When an N atom (in C6H19N3Sb; bonded to H, 2 C and Sb) of reacted Sb(NMe2)3 (turned into C6H19N3Sb (with H from the slab, on O)) on (101)-oriented α-cristobalite SiO₂ with a single-silanol surface concentration of 4.9 × 10¹⁴ cm⁻² (0.61 nm⁻² coverage) is calculated with r²SCAN ΔSCF on r²SCAN+rVV10 geometries (remark: not checked against measurements; other products may be lower), the initial-state part of the N 1s shift (relative to N bonded to 2 C and Sb in gaseous Sb(NMe2)3) is 2.81 eV.
We ran r²SCAN-D4//ωB97X-D3(BJ) on gaseous OsOCl2⁻ (doublet, anion of: dichlorooxoosmium) and found that its electronic spin-state splitting E_quartet − E_doublet is 0.24 eV.
When the gas-phase reaction Ta(tBu)Cl4 → TaCl4 + tBu is calculated with r²SCAN-D4//PBE0-D3(BJ), the bond dissociation enthalpy, ΔH_298 is 158.6 kJ mol⁻¹.
When a Mo atom (in C5MoO5; bonded to 3 C and 2 O, and to 3 Ir of the surface) of reacted Mo(CO)6 (split into C5MoO5 (on Ir and O) and CO (on Ir)) on (2×2)-O_fcc/Ir(111) at θ_O = 0.25 (0.98 nm⁻² coverage) is calculated with RPBE ΔSCF on r²SCAN+rVV10 geometries (remark: its lab check passed, but had no case like this; its calibration, in a metal, may not carry over; other products may be lower; less sure for a transition metal in a compound), the Fermi-referenced Mo 3d5/2 XPS binding energy calibrated to a single measured peak is 228.23 eV.
When the reaction [C2H5O]* + RuCp2 → C5H5* + [C2H5O]Ru(C5H5) (RuCp2 = bis(cyclopentadienyl)ruthenium) at a full inhibitor layer of ethanol (bound by EtOH → C2H5O* + ½ H2; 6.7 per nm²), less one molecule per cell, on clean TiN(100) surface (1.78 nm² surface unit cell, gas-phase pressure of 10 Pa) is calculated with transition-state theory on r²SCAN+rVV10 (remark: not checked against measurements; a lower path may exist; from a constrained structure, not a true saddle; its electronic state is in doubt; with estimated vibrations), the log10 of the first-order pre-exponential factor for reaction of the adsorbed species in s⁻¹ at 250 °C is 12.8 and the log10 of the surface reaction rate constant relative to the adsorbed state, k in s⁻¹, T = 250 °C is -32.2.
We ran ωB97X-D3(BJ) on gaseous ClCO⁻ (singlet, in loosely held pieces, anion of: chloroformyl radical) and found that its stockholder (Hirshfeld) charge on C is 0.01 e, its stockholder (Hirshfeld) charge on O is -0.16 e and its stockholder (Hirshfeld) charge on Cl is -0.86 e.
When an O atom (neighbours Zn at 1.96 Å (which has 4 O), In at 2.04 Å (4 O), In at 2.13 Å (6 O), Zn at 2.15 Å (3 O); 2.62 Å from the defect) at an O vacancy (charge 0; the missing O was bonded to 1 In, 1 Ga and 2 Zn; nearest metals Zn at 1.7 Å, Ga at 1.8 Å, Zn at 2.3 Å, In at 2.4 Å and Zn at 2.9 Å) in amorphous InGaZnO4 (cooled at 3 K/ps) (1 eV broadening, energy scale calibrated to ZnO's measured peak) is calculated with r²SCAN with half a core hole (remark: not checked against measurements; a learned potential made the glass), the O K-edge absorption intensity at the top of peak 1 of 4 (as a cross section) is 0.58 Mb, the O K-edge XAS peak cross-section (peak 2 of 4) is 1.05 Mb, the O K-edge XANES peak cross-section (peak 3 of 4) is 1.03 Mb and the O K-edge NEXAFS peak height (absolute cross section, 4th of 4 peaks) is 0.75 Mb.
We ran r²SCAN on a Zn atom (bonded to 4 O at 1.94 to 2.00 Å) (the lower in coupling of 2 such) in In-Ga-Zn oxide (amorphous, 3:1:2 metal atomic ratio) (pristine structure from quench run 2) (remark: such values missed their lab check; a learned potential made the glass) and found that its QCC C_Q for Zn-67 is 6.0 MHz and its quadrupole asymmetry parameter η is 0.34.
We ran transition-state theory on optB88-vdW//r²SCAN+rVV10 on the reaction Ru(dmpd)2 → C14H21Ru* + H* (by C-H scission; Ru(dmpd)2 = bis(2,4-dimethylpentadienyl)ruthenium) at a full inhibitor layer of aniline (bound by aniline → C6H6N* + ½ H2; 1.9 per nm²), less one molecule per cell, on clean ruthenium (0001) surface (1.57 nm² surface unit cell, gas-phase pressure of 10 Pa) (remark: not checked against measurements; with estimated vibrations) and found that its log10 of the site-normalised net rate (s⁻¹) at 150 °C, parallel reactions not considered is 4.2, its log10 of the site-normalised net rate (s⁻¹) at 250 °C, parallel reactions not considered is 4.1 and its log10 of the site-normalised net rate (s⁻¹) at 350 °C, parallel reactions not considered is 4.1.
When hydrolytic cleavage of the silicon–germanium bond of the SiGe model compound SiH(GeH₃)F-GeH₃ by H2O in an aqueous medium (neat H₂O, associative path, 3 added explicit H₂O) is calculated with ωB97M-V/SMD//B3LYP-D4 (remark: this method missed its lab check; the change with temperature is unreliable; ωB97M-V's barriers for Ge and SiGe are far above those from measured etch rates), the Gibbs free energy barrier at 80 °C (largest rise from the reactants or any preceding minimum) is 80.7 kJ mol⁻¹, the base-10 logarithm of the per-bond Eyring rate (s⁻¹) in neat water at 80 °C is 0.9, the Gibbs free energy barrier at 160 °C (largest rise from the reactants or any preceding minimum) is 93.6 kJ mol⁻¹ and the base-10 logarithm of the per-bond Eyring rate (s⁻¹) in neat water at 160 °C is 1.7.
When a single Si dopant replacing a host atom 3.0 Å under the Mo(100) surface is calculated with rev-vdW-DF2, the vertical position of Si above the clean surface's outermost atoms is -3.09 Å, the Si displacement from the ideal lattice site is 0.06 Å, the nearest-neighbor Si–Mo distance is 2.69 Å, the partial charge on Si from Bader analysis is -0.37 e and the max. host atom displacement is 0.20 Å.
When calcium- and silicon-codoped wurtzite GaN, with 8.33% and 8.33% of cation sites occupied, respectively ((0001)-oriented film at -2% biaxial strain, single Ga₄₀Ca₄Si₄N₄₈ special quasirandom structure) is calculated with LDA (remark: not checked against measurements), the piezoelectrically stiffened longitudinal sound velocity along the c axis is 8.15 km/s.